DFT results

When Cs2CdPbF6 in No. 225 (superlattice, 1/1 stacking) is calculated with PBE0@PBE, the calculated E_g is 5.82 eV.